* rhombohedral Pd₈YSr₃ (R3m): r2SCAN meta-GGA ΔEf -0.68 eV atom⁻¹
* Hf4C2Te (R-3m): r2SCAN meta-GGA ΔEf -0.79 eV atom⁻¹
* tetragonal Pd₄Ti₃ (I4/mmm): r2SCAN meta-GGA ΔEf -0.58 eV atom⁻¹
* monoclinic AgNaF₃ (P2₁/c): r2SCAN meta-GGA ΔEf -1.99 eV atom⁻¹
* Rb2OsF8 (Imm2): r2SCAN meta-GGA ΔEf -2.35 eV atom⁻¹
* tetragonal Ga₃Au₄ScCa₂ (P-4m2): r2SCAN meta-GGA ΔEf -0.66 eV atom⁻¹
* monoclinic PdBaCl₆ (C2/c): r2SCAN+rVV10 ΔEf -1.54 eV atom⁻¹
* orthorhombic Al₇Fe₂MgLa (Pbam): r2SCAN meta-GGA ΔEf -0.32 eV atom⁻¹
* tetragonal CoK₂CsO₂ (I4/mmm): r2SCAN meta-GGA ΔEf -1.22 eV atom⁻¹
* Ra2Ca2P2O (I4/mmm): r2SCAN+rVV10 ΔEf -1.84 eV atom⁻¹
* orthorhombic Al₄Sr₁₀Si₆O (Immm): r2SCAN meta-GGA ΔEf -0.72 eV atom⁻¹
* tetragonal CuRh₂V (P4/mmm): r2SCAN meta-GGA ΔEf -0.30 eV atom⁻¹
* monoclinic FeV₁₁B₈ (P2/m): r2SCAN meta-GGA ΔEf -0.77 eV atom⁻¹
* orthorhombic FeRaO₂Br (Cmcm): r2SCAN+U ΔEf -2.04 eV atom⁻¹
* trigonal HfTlKF₆ (P-31c): r2SCAN meta-GGA ΔEf -3.40 eV atom⁻¹
* cubic FeMnTaHf (F-43m): r2SCAN meta-GGA ΔEf -0.07 eV atom⁻¹